Computed values

Mg2CoRhSi (Pmc21) by r²SCAN → mean nearest-neighbour (NN) distance of rhodium for a coordination number of 3 2.371 angstrom
Ca<sub>2</sub>MgCoRh (C2/c) by GGA-PBEsol → mean nearest-neighbour (NN) distance of rhodium for a coordination number of 3 2.565 angstrom, mean nearest-neighbour (NN) distance of cobalt for a coordination number of 3 2.543 angstrom
Sr<sub>3</sub>RhC<sub>3</sub>P<sub>2</sub>N (Pm) by r²SCAN → mean nearest-neighbour (NN) distance of rhodium for a coordination number of 3 1.883 angstrom